* Al3AgAs2Te2 in P-4m2, no. 115, biaxially strained by -0.8% in the (100) plane: DFT-r2SCAN (remark: without LO-TO splitting) highest-frequency Γ mode without LO–TO splitting 380 cm^-1
* Ga3AgBa in I4mm, no. 107, +2.4% (001) biaxial strain, out-of-plane dimension fixed: DFT-PBEsol (remark: without LO-TO splitting) highest-frequency Γ mode without LO–TO splitting 156 cm^-1
* CrN2 in P63/mmc: DFT-PBEsol (remark: without LO-TO splitting) highest-frequency Γ mode without LO–TO splitting 1216 cm^-1
* Bi4Rh4Se3S in R3, no. 146, uniaxial strain ∥ [11-20]: +1.6%: DFT-r2SCAN (remark: without LO-TO splitting) highest-frequency Γ mode without LO–TO splitting 290 cm^-1
* W3Fe5 in P4/mmm, at 3 GPa: MACE-MPA-0 (machine-learned potential) (remark: without LO-TO splitting) highest-frequency Γ mode without LO–TO splitting 210 cm^-1
* Zn2HgCdSe4 in P3m1, no. 156, pressure: 4 GPa: PET-OMat-S (machine-learned potential) (remark: without LO-TO splitting) highest-frequency Γ mode without LO–TO splitting 235 cm^-1
* Al3NP2 in Imm2, no. 44: SevenNet-0+D3(BJ) (machine-learned potential) (remark: without LO-TO splitting) highest-frequency Γ mode without LO–TO splitting 490 cm^-1
* Ca3SeC3 in P-6m2, no. 187, -2.25% uniaxial deformation along [0001], cell otherwise fixed: SevenNet-l3i5 (machine-learned potential) (remark: without LO-TO splitting) highest-frequency Γ mode without LO–TO splitting 1758 cm^-1
* Mo3TaSe7Te in P3m1, no. 156: r²SCAN+D3(BJ) (remark: without LO-TO splitting) highest-frequency Γ mode without LO–TO splitting 346 cm^-1
* SnHg3SeTe3 in P4/mmm, no. 123: PET-OMAD-S (machine-learned potential) (remark: without LO-TO splitting) highest-frequency Γ mode without LO–TO splitting 143 cm^-1
* Zn3Hg2S2Te3 in R3m, no. 160: DFT-PBEsol (remark: without LO-TO splitting) highest-frequency Γ mode without LO–TO splitting 308 cm^-1
* CuSrBa in I4mm, no. 107: DFT-HSE06 (remark: without LO-TO splitting) highest-frequency Γ mode without LO–TO splitting 104 cm^-1
* SrMgTl2Cl6 in R-3: DFT-r2SCAN (remark: without LO-TO splitting) highest-frequency Γ mode without LO–TO splitting 265 cm^-1
* Bi3Sb2Te in P-3m1, no. 164: DFT-PBEsol (remark: without LO-TO splitting) highest-frequency Γ mode without LO–TO splitting 125 cm^-1
* marcasite-type ruthenium diarsenide, uniaxial strain ∥ [001]: +3%: DFT-r2SCAN (remark: without LO-TO splitting) highest-frequency Γ mode without LO–TO splitting 300 cm^-1
* Ir4Ti3HfY2 in C222, no. 21, uniaxial strain ∥ [100]: -0.8%: PET-OMAD-S (machine-learned potential) (remark: without LO-TO splitting) highest-frequency Γ mode without LO–TO splitting 322 cm^-1